| formula | space group | system | theory | remark | result |
|---|---|---|---|---|---|
| gas-phase dissociative electron attachment e⁻ + MgH(iPr) → Mg(iPr) + H⁻ | - | - | PBE0-D3(BJ)//ωB97X-D3(BJ) | not checked against measurements | thermochemical onset at 0 K 2.09 eV |
| P21/m AuAl(010) with a flat, clean surface | - | 160 Å² surface cell, cell with β = 92° | DFT (r2SCAN) | not checked against measurements | fraction of reflected electrons with conserved in-plane wavevector 1; fraction of electrons undergoing interband reflection 0.17 |
| LuPtSi | Pnma, no. 62 | r²SCAN geometry, b < a < c setting | r²SCAN + Boltzmann transport with a constant mean free path | this method missed its lab check; so anisotropic that a polycrystal's value can lie far from the mean | low-field ordinary Hall constant at 295 K for a field applied along the a direction (positive if hole-like) 4.33 ×10⁻¹⁰ m³/C; low-field ordinary Hall constant at 295 K for a field applied along the b direction (positive if hole-like) 0.236 ×10⁻¹⁰ m³/C; RH (ordinary, B → 0, B ∥ c, T = 295 K, negative if electron-like) 3.13 ×10⁻¹⁰ m³/C; directionally averaged low-field Hall coefficient R0 at T = 295 K 2.57 ×10⁻¹⁰ m³/C |
| CH3CH(CH3)NCHCH adsorbate on the Ni/Si-terminated NiSi(111) facet | - | - | optB88-vdW//rev-vdW-DF2 | the same calculation in rev-vdW-DF2 missed its lab check | ΔE_form with CH4, NH3 and H2 gases as the energy reference 2.77 eV |
| dried amorphous SiO2, with strained, exposed Si and 1.4 free OH per nm² | - | tetrakis(ethylmethylamido)hafnium adsorbed, 1.45 nm² cell, gas at 10 Pa | transition-state theory on rev-vdW-DF2//r²SCAN+rVV10 | not checked against measurements; one patch of a glass that a learned potential made; the slab has a lower form | log10 θeq of the intact molecule at 250 °C, neglecting reactions 0.0 |
| molecular O2 interstitial defect in amorphous InZnO (In/Zn = 2/1) | - | charge -2, as a peroxide ion, with O bonded to Zn at 1.95 Å, In at 2.22 Å, Zn at 2.37 Å, and O bonded to In at 2.18 Å, In at 2.22 Å, Zn at 2.27 Å | DFT (r2SCAN) | a learned potential made the glass | O–O bond distance 1.454 Å; highest harmonic vibrational frequency of the defect atoms (host fixed) 918 cm^-1; average Bader effective charge of the O in question -0.71 e |
| Al on Ga's site near the interface of amorphous SiO2 on amorphous InGaZnO4 (model 2) | - | d_int = 2.3 Å (in a-InGaZnO4, from interface #1) | HISS | one site in one model; shallow levels aren't counted | stable charge q between the valence and conduction band edges of a-InGaZnO4 0.00 e |
| polar Pca2₁ phase of ZrO2 with 12.5 cat.% In and compensating vacancies on 3.12% of O sites | - | zero external stress, one Zr28In4O62 SQS supercell, one domain, index 1 for the long axis and 3 for the polar axis, pointing along P relative to fluorite | DFT (r2SCAN) | not checked against measurements | piezoelectric tensor element e33 -1.42 C/m²; piezoelectric tensor element e31 -1.83 C/m²; piezoelectric tensor element e32 -1.67 C/m²; piezoelectric tensor element e15 -0.20 C/m²; piezoelectric tensor element e24 0.65 C/m² |
| O vacancy near the interface of SiO2 on both polar faces of 4H-SiC | - | in a-SiO2 2.6 Å from interface 1, the Si-face 4H-SiC(0001)/a-SiO2 interface, site bound to 2 Si | hybrid DFT (HSE06) | one site in one model; shallow levels aren't counted | stable charge state q at EF = EV (4H-SiC) 2 e; stable charge q for a Fermi energy at the 4H-SiC conduction-band edge 0.00 e |
| Ge-H scission by H2O (aq., Ge(SiH3)F2-H cluster for SiGe) | - | associative pathway in pure water, 3 extra explicit H2O | r²SCAN-D4/SMD//B3LYP-D4 | this method missed its lab check | Gibbs free energy of association of the separated reactants into the reactant complex at 25 °C 16.6 kJ/mol; Gibbs free energy of the first transition state (Ge-O bond formation and H transfer) relative to the separated reactants at 25 °C 54.7 kJ/mol; Gibbs free energy of the intermediate (adduct) relative to the separated reactants at 25 °C 22.2 kJ/mol; ΔG(TS2, Ge–H cleavage + H transfer) vs. separated reactants at 25 °C 88.9 kJ/mol; ΔG(separated reactants → product complex) at 25 °C -7.3 kJ/mol |
| H-ended Ge(111), one H bonded to each top-layer Ge atom | - | reaction Ge-H* + Hf(NMe2)4 → Ge-Hf(NMe2)3* + HNMe2 (ligand exchange on a hydrogen-ended surface), cell cross-section 1.25 nm² parallel to the surface | r²SCAN+rVV10 | - | zero-point vibrational energy (ZPVE) correction to the barrier height, measured from the adsorbed state -0.03 eV; zero-point vibrational energy (ZPVE) correction to the TS energy, relative to the separated reactants -0.02 eV; ZPE shift of the initial-state adsorption energy (before reaction) 0.01 eV; change in zero-point energy from the separated reactants to the separated products 0.12 eV |
| gas-phase dissociative electron attachment e⁻ + Ge(O)Me → GeO + CH3⁻ | - | - | r²SCAN-D4//ωB97X-D3(BJ) | not checked against measurements | thermochemical onset at 0 K 0.75 eV |
| InP | F-43m, no. 216 | germanium on a phosphorus site at an antiphase domain boundary lying on (110), after a lateral shift from the ideal structure, charge state -1 | PBEsol on r²SCAN geometries | not checked against measurements; the reference site may not be converged | segregation energy at the site closest to the fault plane (negative = bound) -0.367 eV |
| cyclo[CH(SiI3)CHCHCHCH]/TiSi(210) (Si termination, b < c < a) | - | - | RPBE//rev-vdW-DF2 | the same calculation in rev-vdW-DF2 missed its lab check | Ead (negative = bound) -0.33 eV; formation energy (gas-phase reference states: HI, SiH4, CH4, H2) 4.55 eV |
| two-atom system of uncharged B and In in free space | - | lowest electronic state found, unrestricted calculation | scalar-relativistic r²SCAN | - | mean-square total spin ⟨S²⟩ at a distance of 0.9 Å 2.01; mean-square total spin ⟨S²⟩ at a distance of 1 Å 2.01; mean-square total spin ⟨S²⟩ at a distance of 1.1 Å 2.01; mean-square total spin ⟨S²⟩ at a distance of 1.2 Å 2.01; mean-square total spin ⟨S²⟩ at a distance of 1.3 Å 2.01; mean-square total spin ⟨S²⟩ at a distance of 1.4 Å 2.01 |
| Si–N bond-breaking reaction between OH⁻ and a cluster mimicking silicon nitride (Si(NH2)2F-NHSiH3) under aqueous conditions | - | 2 extra explicit H2O, [etchant] = 1 M, associative pathway | DLPNO-CCSD(T)/CBS//B3LYP-D4 plus ωB97M-V/SMD solvation | this method missed its lab check | ΔG(separated reactants → product complex) at 25 °C -35.6 kJ/mol |
| amorphous oxide of In and Zn in the atomic ratio 1:5 | - | Zn atom (neighbours O at 1.92, 1.95, 1.98 and 2.04 Å; nearest metal Zn at 2.75 Å; 2.43 Å from the defect) at interstitial H (charge +1; as a hydroxyl; nearest metals Zn at 2.4 Å, Zn at 2.4 Å, Zn at 2.6 Å, Zn at 2.7 Å and Zn at 2.7 Å) | LAK on r²SCAN geometries | such values missed their lab check; a learned potential made the glass | nuclear quadrupole coupling constant C_Q of ⁶⁷Zn 18.4 MHz; electric field gradient asymmetry parameter 0.67 |
| wurtzite CdSe | P63mc | interstitial N | r²SCAN+rVV10 with HSE06 band edges | a lower state may be missing | zero-phonon line for hole capture in charge state 0 0.88 eV; relaxation energy E_rel (hole capture, initial charge 0) 0.47 eV; avg. phonon energy (h⁺ capture at q = 0) 39 meV; classical hole capture barrier from the configuration coordinate diagram (initial charge 0) 0.09 eV; full width at half maximum of the emission band at 300 K for hole capture at charge 0 0.40 eV |
| hydroxylated m-ZrO2(-111) surface (4.5 bridging OH/nm²) | - | MoOF4 adsorbed, cell footprint 1.33 nm² | transition-state theory on ωB97M-V//r²SCAN+rVV10 | not checked against measurements; includes a rearrangement of the surface | Arrhenius activation energy Ea,des for desorption of the intact molecule, T = 250 °C 3.03 eV; log10 of the molecular desorption rate constant in s⁻¹ at 150 °C -17.8; log10 of the molecular desorption rate constant in s⁻¹ at 250 °C -10.8; log10 of the molecular desorption rate constant in s⁻¹ at 350 °C -6.2; log10 of the molecular desorption rate constant in s⁻¹ at 450 °C -2.8 |
| Si(110) at 1 ML H coverage (one H on every top-layer Si) | - | MoO2Cl2 adsorbed, lateral cell area 1.25 nm², under 10 Pa of gas | transition-state theory on HSE06-D3(BJ)//r²SCAN+rVV10 | not checked against measurements | log10 θeq of the intact molecule at 250 °C, neglecting reactions -8.2 |
| F⁺ elimination from SiF2(SH)⁺ in vacuum to yield SiF(SH) | - | - | ωB97M-V//ωB97X-D3(BJ) | not checked against measurements | 0 K dissociation energy 14.09 eV |
| single interstitial Li atom in a-GeO2 | - | charge q = +1, average of all cells | r²SCAN+rVV10 on r²SCAN geometries | not checked against measurements; a learned potential made the glass | migration energy barrier to a distance of 10 Å, referenced to the lowest site 0.74 eV |
| Al_3 cluster adsorbed on Ir(111) | - | minimum-energy surface-parallel geometry | r²SCAN+rVV10 | - | minimum Al-Al interatomic distance in the cluster 2.77 Å; d_min(Ir_surf) 2.45 Å; cluster charge by Bader (QTAIM) partitioning 4.24 e; total Hirshfeld spin moment of the cluster 0.0 Bohr magnetons; metal–support adhesion energy of the whole cluster, with the free cluster held in its adsorbed shape (positive if bound) 10.88 eV |
| Al7BN8 | Cm, no. 8 | Mo at the Al position, ordered compound, not a random alloy, Wyckoff site 4b, 4 × N at d_avg = 1.90 Å | DFT (r2SCAN) | this charge state isn't settled | net atomic charge of Mo from Bader analysis, defect charge state 0 1.45 e; net atomic charge of Mo from Bader analysis, defect charge state -1 1.05 e |